Computed values

| crystal | symmetry | system | theory | result |
|---|---|---|---|---|
| ScInN2 | Pm | - | r²SCAN | theoretical widest gap near the Fermi level 1.194 eV; theoretical gap between filled and empty levels 1.194 eV |
| GaAl2P3 | Imm2 | (010) surface, 11.7 Å film | PBE | electron affinity 4.24 eV |
| Ni2CuSn | Ama2 | - | MACE-MPA-0 (machine-learned potential) | formation energy -0.12 eV/atom |
| CrSi2 | P6422 | (0001) surface, 10.5 Å film | HSE06 | ionization energy 4.23 eV |